compound  case  method  remark  result
clean Cu(111)  reaction HfCp(NMe2)3 → C11H22HfN3* + H* (by C-H scission; HfCp(NMe2)3 = (cyclopentadienyl)tris(dimethylamido)hafnium) at a full inhibitor layer of HCOOH (bound by HCOOH → CHO2* + ½ H2; 6.7 per nm²), less one molecule per cell,, 1.48 nm² supercell, gas pressure 10 Pa  transition-state theory on rev-vdW-DF2//r²SCAN+rVV10  not checked against measurements; assumes that the H is carried off; with estimated vibrations  base-10 logarithm of the per-site net rate in s⁻¹ at 150 °C, assuming no competing reactions 3.8; base-10 logarithm of the per-site net rate in s⁻¹ at 250 °C, assuming no competing reactions 2.7; base-10 logarithm of the per-site net rate in s⁻¹ at 350 °C, assuming no competing reactions 1.9
clean W(110)  reaction Hf(NMe2)4 → Hf(NMe2)3* + NMe2* (Hf(NMe2)4 = tetrakis(dimethylamido)hafnium) at a full inhibitor layer of p-toluidine (bound by toluidine → C7H8N* + ½ H2; 2.0 per nm²), 1.48 nm² supercell, gas pressure 10 Pa  transition-state theory on r²SCAN+rVV10  not checked against measurements; a by-product's leaving isn't counted; an unconfirmed saddle; other bonds change too; the inhibitors move aside, over an unknown barrier; with estimated vibrations  base-10 logarithm of the per-site net rate in s⁻¹ at 150 °C, assuming no competing reactions -22.7; base-10 logarithm of the per-site net rate in s⁻¹ at 250 °C, assuming no competing reactions -19.7; base-10 logarithm of the per-site net rate in s⁻¹ at 350 °C, assuming no competing reactions -17.6
a-Si₃N₄ with 4.3 NH₂/nm² and 4.3 NH/nm²  reaction Co(CO)3(NO) → Co(CO)2(NO)* + CO, 1.16 nm² supercell, gas pressure 10 Pa  transition-state theory on rev-vdW-DF2//r²SCAN+rVV10  this method missed its lab check on sticking probabilities; its edge-sharing tetrahedra may be unusually reactive; one patch of a glass that a learned potential made; the adsorbed and transition states count from slightly different forms of the surface; the slab has a lower form  base-10 logarithm of the per-site net rate in s⁻¹ at 150 °C, assuming no competing reactions -8.1; base-10 logarithm of the per-site net rate in s⁻¹ at 250 °C, assuming no competing reactions -6.6; base-10 logarithm of the per-site net rate in s⁻¹ at 350 °C, assuming no competing reactions -5.5; base-10 logarithm of the per-site net rate in s⁻¹ at 450 °C, assuming no competing reactions -4.7
amorphous SiO₂ surface bearing 4.1 OH groups per nm²  reaction O-H* + MoO2Cl2 → O-MoO2Cl* + HCl at a full inhibitor layer of HCOOH (bound by HCOOH + OH* → CHO2* + H2O; 4.1 per nm²), less one molecule per cell,, 1.45 nm² supercell, gas pressure 10 Pa  transition-state theory on r²SCAN+rVV10  not checked against measurements; one patch of a glass that a learned potential made; the slab has a lower form; with estimated vibrations  base-10 logarithm of the per-site net rate in s⁻¹ at 250 °C, assuming no competing reactions -2.4; base-10 logarithm of the per-site net rate in s⁻¹ at 400 °C, assuming no competing reactions -2.1; base-10 logarithm of the per-site net rate in s⁻¹ at 550 °C, assuming no competing reactions -1.8
amorphous Al₂O₃ surface bearing 7.2 OH groups per nm²  reaction Mo(CO)6 → Mo(CO)5* + CO at a full inhibitor layer of benzotriazole (bound by benzotriazole + OH* → C6H4N3* + H2O; 3.6 per nm²), less one molecule per cell,, 1.11 nm² supercell, gas pressure 10 Pa  transition-state theory on optB88-vdW//r²SCAN+rVV10  not checked against measurements; one patch of a glass that a learned potential made; the slab has a lower form; with estimated vibrations  base-10 logarithm of the per-site net rate in s⁻¹ at 150 °C, assuming no competing reactions -7.5; base-10 logarithm of the per-site net rate in s⁻¹ at 250 °C, assuming no competing reactions -6.2; base-10 logarithm of the per-site net rate in s⁻¹ at 350 °C, assuming no competing reactions -5.3
hydroxylated ZrO₂(1̄11) in the monoclinic phase, with 4.5 bridging OH/nm²  reaction O-[C3H9Si]* + HfCl4 → O-HfCl3* + [C3H9Si]Cl at a full inhibitor layer of (dimethylamino)trimethylsilane (bound by SiMe3(NMe2) + H* → SiC3H9* + C2H7N; 3.0 per nm²), less one molecule per cell,, 1.33 nm² supercell, gas pressure 10 Pa  transition-state theory on r²SCAN+rVV10  not checked against measurements; with estimated vibrations  base-10 logarithm of the per-site net rate in s⁻¹ at 150 °C, assuming no competing reactions -3.3; base-10 logarithm of the per-site net rate in s⁻¹ at 250 °C, assuming no competing reactions -0.1; base-10 logarithm of the per-site net rate in s⁻¹ at 350 °C, assuming no competing reactions 2.0
amorphous TiO₂ surface bearing 4.1 OH groups per nm²  reaction [C4H9S]* + MoCl5 → Cl* + [C4H9S]MoCl4 at a full inhibitor layer of butanethiol (bound by BuSH + OH* → C4H9S* + H2O; 2.7 per nm²), 1.46 nm² supercell, gas pressure 10 Pa  transition-state theory on HSE06-D3(BJ)//r²SCAN+rVV10  not checked against measurements; from a constrained structure, not a true saddle; one patch of a glass that a learned potential made; the adsorbed product is only the whole precursor, with a bridging ligand; the products lie above the transition state; the separated products may be too high; with estimated vibrations  base-10 logarithm of the per-site net rate in s⁻¹ at 250 °C, assuming no competing reactions 4.1; base-10 logarithm of the per-site net rate in s⁻¹ at 400 °C, assuming no competing reactions 4.1; base-10 logarithm of the per-site net rate in s⁻¹ at 550 °C, assuming no competing reactions 4.0
clean Ru(0001)  reaction Ta(NtBu)(NMe2)3 → C10H26N4Ta* + H* (by C-H scission; Ta(NtBu)(NMe2)3 = (tert-butylimido)tris(dimethylamido)tantalum), 1.01 nm² supercell, gas pressure 10 Pa  transition-state theory on optB88-vdW//r²SCAN+rVV10  r2SCAN+rVV10 missed its lab check on sticking probabilities; crowded by its periodic images; with estimated vibrations  base-10 logarithm of the per-site net rate in s⁻¹ at 150 °C, assuming no competing reactions 4.1; base-10 logarithm of the per-site net rate in s⁻¹ at 250 °C, assuming no competing reactions 4.1; base-10 logarithm of the per-site net rate in s⁻¹ at 350 °C, assuming no competing reactions 4.0; base-10 logarithm of the per-site net rate in s⁻¹ at 450 °C, assuming no competing reactions 4.0
amorphous HfO₂ surface bearing 6.7 OH groups per nm²  reaction O-H* + HfCl4 → O-HfCl3* + HCl at a full inhibitor layer of benzenethiol (bound by PhSH + OH* → C6H5S* + H2O; 4.2 per nm²), less one molecule per cell,, 1.19 nm² supercell, gas pressure 10 Pa  transition-state theory on optB88-vdW//r²SCAN+rVV10  not checked against measurements; a higher saddle may lie on the way; no saddle was found; one patch of a glass that a learned potential made; the products lie above the transition state; with estimated vibrations  base-10 logarithm of the per-site net rate in s⁻¹ at 150 °C, assuming no competing reactions -2.5; base-10 logarithm of the per-site net rate in s⁻¹ at 250 °C, assuming no competing reactions -1.6; base-10 logarithm of the per-site net rate in s⁻¹ at 350 °C, assuming no competing reactions -1.0
amorphous Ta₂O₅ surface bearing 4.7 OH groups per nm²  reaction O-H* + Ru(EtCp)2 → O-Ru(EtCp)* + EtCpH (Ru(EtCp)2 = bis(ethylcyclopentadienyl)ruthenium), 1.27 nm² supercell, gas pressure 10 Pa  transition-state theory on r²SCAN+rVV10  this method missed its lab check on sticking probabilities; one patch of a glass that a learned potential made; the slab has a lower form  base-10 logarithm of the per-site net rate in s⁻¹ at 150 °C, assuming no competing reactions -7.8; base-10 logarithm of the per-site net rate in s⁻¹ at 250 °C, assuming no competing reactions -4.5; base-10 logarithm of the per-site net rate in s⁻¹ at 350 °C, assuming no competing reactions -4.0; base-10 logarithm of the per-site net rate in s⁻¹ at 450 °C, assuming no competing reactions -3.7
AlN(0001), with NH2 on three in four of the top Al atoms and NH3 on the rest, carrying the product of Mo(CO)6 → Mo(CO)5* + CO  reaction Mo(CO)5* + H2 → Mo(CO)4(H2)* + CO, 1.00 nm² supercell, gas pressure 10 Pa  transition-state theory on optB88-vdW//r²SCAN+rVV10  not checked against measurements; a lower path may exist; the ligand could probably leave far faster unaided; the polar slab has an unscreened field; the saddle may be that of another motion  base-10 logarithm of the per-site net rate in s⁻¹ at 150 °C, assuming no competing reactions -8.8; base-10 logarithm of the per-site net rate in s⁻¹ at 250 °C, assuming no competing reactions -5.8; base-10 logarithm of the per-site net rate in s⁻¹ at 350 °C, assuming no competing reactions -3.7; base-10 logarithm of the per-site net rate in s⁻¹ at 450 °C, assuming no competing reactions -2.3
Si(100)-(2×1), with one H on each dimer atom  reaction MoCl5 → MoCl5* (in which the surface's Si-Si bond parts), 1.18 nm² cell, gas at 10 Pa  transition-state theory on HSE06-D3(BJ)//r²SCAN+rVV10  r2SCAN+rVV10 missed its lab check on sticking probabilities; a spin crossing wasn't calculated; a structure isn't fully relaxed; other bonds change too; the product can fall back, so it assumes a further step that takes 1 s; with estimated vibrations  base-10 logarithm of the per-site net rate in s⁻¹ at 150 °C, assuming no competing reactions -3.8; base-10 logarithm of the per-site net rate in s⁻¹ at 250 °C, assuming no competing reactions -5.7; base-10 logarithm of the per-site net rate in s⁻¹ at 350 °C, assuming no competing reactions -6.9; base-10 logarithm of the per-site net rate in s⁻¹ at 450 °C, assuming no competing reactions -7.8